| Compound | Symmetry | Method | Formation energy [eV atom⁻¹] |
|---|---|---|---|
| IrCu$_{2}$Al intermetallic | F$\bar{4}$3m | SevenNet-0 (machine-learned potential) | -0.30 |
| hafnium gallium phosphide Hf$_{2}$GaP | P6$_{3}$/mmc | r2SCAN-L | -0.84 |
| sodium lithium fluoride NaLi$_{2}$F$_{3}$ | I4/mmm | HSE06 hybrid DFT | -2.88 |
| indium aluminum antimonide In$_{4}$Al$_{3}$Sb$_{7}$ | R3m | HSE06 hybrid DFT | -0.23 |
| GeRu2O6 | P-31m | SevenNet-l3i5 (machine-learned potential) | -1.10 |
| RbCsZnO2 | I4mm | BLYP | -1.42 |
| scandium selenide Sc$_{2}$Se$_{3}$ | C2/m | HSE06 hybrid DFT | -1.90 |
| CdMgGe$_{2}$As$_{4}$ | I$\bar{4}$ | vdW-DF2 | -0.21 |